DFT results

LDA predicts that HfCrSb$_2$ (space group No. 164) (-1% biaxial strain in the (0001) plane) has a density of states within about 0.4 eV of the Fermi energy of 0.554 states/eV per atom, a largest on-site spin moment of 2.903 μB, a ΔE vs. the undeformed cell of 1.066 meV atom⁻¹ and an average in-plane normal stress (+ tensile, − compressive) of -0.885 GPa.

r2SCAN+rVV10 predicts that Ta$_2$Nb$_2$VMoN$_6$ (space group No. 174) has a density of states within about 0.4 eV of the Fermi energy of 0.332 states/eV per atom.

GGA-PBE predicts that Ta$_3$CrC$_2$ (space group No. 194) has a density of states within about 0.4 eV of the Fermi energy of 0.585 states/eV per atom.

MS2 gives WTe2 (space group Pmn21) (-3.6% biaxial strain in the (001) plane) a density of states within about 0.4 eV of the Fermi energy of 0.240 states/eV per atom.

GGA-PBE predicts that NbZr$_2$Mo$_3$N$_6$ (space group No. 156) has a density of states within about 0.4 eV of the Fermi energy of 0.587 states/eV per atom and a spin polarization near the Fermi level of 0.81 %.

GGA-PBEsol predicts that HfTi2V3N6 (space group C2/m) (-1% uniaxial strain along [001]) has a density of states within about 0.4 eV of the Fermi energy of 0.550 states/eV per atom, a ΔE vs. the undeformed cell of 1.734 meV atom⁻¹ and a uniaxial tensile stress (negative in compression) of -5.846 GPa.

r2SCAN+rVV10 gives InB$_5$As$_6$ (space group No. 38) a density of states within about 0.4 eV of the Fermi energy of 0.081 states/eV per atom.

GGA-PBE predicts that orthorhombic SrRuO$_3$ (-3% uniaxial strain along [001]) has a density of states within about 0.4 eV of the Fermi energy of 0.830 states/eV per atom.